r2SCAN gives a film of PtSi on Al2O3 (remark: a learned potential made the glass) a metal work function after separation from the dielectric of 4.87 eV and a rigid work of separation of 1.49 J m⁻².
r2SCAN predicts that a film of PbW on Al2O3 (remark: a learned potential made the glass) has a metal work function after separation from the dielectric of 3.95 eV and a rigid work of separation of 0.253 J m⁻².
r2SCAN gives AuMo on amorphous Al2O3 (remark: a learned potential made the glass) a metal work function after separation from the dielectric of 4.57 eV and a rigid work of separation of 0.703 J m⁻².
r2SCAN gives a film of Ag3Ti on ZrO2 (remark: a learned potential made the glass) a metal work function after separation from the dielectric of 3.73 eV and a rigid work of separation of 1.87 J m⁻².
r2SCAN predicts that AuPt on amorphous ZrO2 (remark: a learned potential made the glass) has a metal work function after separation from the dielectric of 5.25 eV and a rigid work of separation of 0.971 J m⁻².
r2SCAN predicts that a film of Ir3Hf on ZrO2 (remark: a learned potential made the glass) has a metal work function after separation from the dielectric of 4.09 eV and a rigid work of separation of 3.14 J m⁻².
r2SCAN predicts that a film of Pt3Au on Al2O3 (remark: a learned potential made the glass) has a metal work function after separation from the dielectric of 5.32 eV and a rigid work of separation of 0.904 J m⁻².
r2SCAN gives a film of AuCo on HfO2 (remark: a learned potential made the glass) a metal work function after separation from the dielectric of 4.93 eV and a rigid work of separation of 0.732 J m⁻².